Crystal  Case  Theory  Remark  q_Bader(attacked C) [e]  Bader charge of the double bond's other C [e]  AIM charge on the chlorine atom from the reactant molecule [e]  Partial charge (Bader) on the transferred H [e]
hydrogenated amorphous carbon (a-C:H, 36 at.% H, C96H54 cell)  reaction C=C + HCl → C(Cl)-CH of one molecule with one C=C bond, at one 1.32 Å bond picked as typical, with the attacked C bonded to 3 C, and the double bond's other C to 3 C at angles of 116° and 126° to the bond, at the transition state  r²SCAN+rVV10  the glass is a bond-switching model  0.06  -0.01  -0.43  0.12